DFT results

crystal  case  theory  remark  result
amorphous ternary oxide containing indium and zinc in a mole ratio of 1 to 2  In atom (bonded to 5 O; 3.31 Å from the defect) at interstitial H (charge +1; as a hydroxyl; nearest metals Zn at 2.5 Å, Zn at 2.5 Å, In at 2.7 Å, In at 2.9 Å and Zn at 3.1 Å)  r2SCAN  not checked against measurements; a learned potential made the glass; includes a lasting rearrangement of the glass; without the cell's charged background, about 0.2 eV higher per unit of positive charge; with the core hole its sign may differ  initial-state contribution to the In 1s binding energy shift from the average over In atoms in the defect-free film 0.13 eV; initial-state chemical shift of the In 1s XPS binding energy from the same atom's defect-free value 0.18 eV
a free-standing (011) film of 8 cation layers cut from monoclinic (P21/c) Hf0.5Zr0.5O2  Hf and Zr in alternate planes, with 2 H2O taken up on each face per 38 Å² cell  r2SCAN+rVV10  not checked against measurements; sensitive to the arrangement of H  average bond length of 3-fold cation-coordinated OH at the termination with the lower vacuum level 2.27 Å; average Bader charge of OH bonded to 3 cations on the surface with the lower vacuum level -0.70 e
the gas-phase dissociative electron attachment e⁻ + TaHF3 → TaF3 + H⁻  -  ωB97M-V//ωB97X-D3(BJ)  not checked against measurements  thermochemical threshold at 0 K 1.80 eV
a-InGaZnO (In:Ga:Zn = 2:2:1)  O atom (of a hydroxyl; neighbours Zn at 1.92 Å (which has 4 O), In at 2.06 Å (5 O); H at 0.991 Å; 0.99 Å from the defect) at interstitial H (charge -1; as a hydroxyl; nearest metals Zn at 2.4 Å, Ga at 2.5 Å, In at 2.5 Å, In at 3.0 Å and Ga at 3.2 Å)  r2SCAN  such values missed their lab check; a learned potential made the glass; it may ionize in a larger cell; metals trap two of the electrons, and in HSE06 such forms are almost never as stable as charge +1  ¹⁷O C_Q 4.82 MHz; quadrupolar asymmetry parameter η$_{Q}$ 0.73
[MoOF$_{2}$(OH)$_{2}$]⁻(aq)  distorted trigonal bipyramidal, doublet  ωB97M-V/SMD//B3LYP-D4 with no outer waters  -  highest occupied molecular orbital (HOMO) energy -8.566 eV; LUMO energy (may be a diffuse state) 0.572 eV; ΔG$_{solv}$ (implicit solvent) -253.2 kJ mol⁻¹; dipole moment μ about the centre of mass 3.72 D
CH$_{3}$-terminated amorphous SiO$_{2}$ (4.1 Si-CH$_{3}$ nm⁻²)  Ta atom (bonded to 5 Cl, and to O of the surface) of intact adsorbed TaCl5, coverage 0.69 per nm²  HSE06 ΔSCF on r2SCAN+rVV10 geometries  not checked against measurements; one small patch, and a learned potential made the glass; less sure for a transition metal in a compound  ΔBE(Ta 4f7/2) vs. gas-phase TaCl$_{5}$ (reference Ta bonded to 5 Cl) -1.36 eV
BF3 adsorbed on bare Mo(110)  coverage 0.89 per nm², intact  r2SCAN+rVV10  -  Bader charge on the adsorbate (net, positive for electron loss) -0.84 e; change in surface work function due to the adsorbate 0.10 eV
gaseous AsCl  name: arsenic monochloride  ωB97M-V without VV10//ωB97X-D3(BJ)  not checked against measurements  orientationally averaged static electronic polarizability 6.77 Å3